Crystal	Symmetry	Theory	Frequency of the lowest Γ-point optical mode (negative values denote imaginary frequencies) [cm-1]
Hf3C2P	P-3m1	PBEsol	104.1